Simulation summary

- Al(CH₃)₂Br on Mo(321): rev-vdW-DF2 (remark: some starts fell apart, so it may be short-lived) nearest surface Mo distance from adsorbate Al 2.69 Å, nearest surface Mo distance from adsorbate Br 2.70 Å, nearest surface Mo distance from adsorbate C 2.67 Å, r(Al–Br) within the adsorbate 2.72 Å, longest intra-adsorbate Al-C bond length 2.03 Å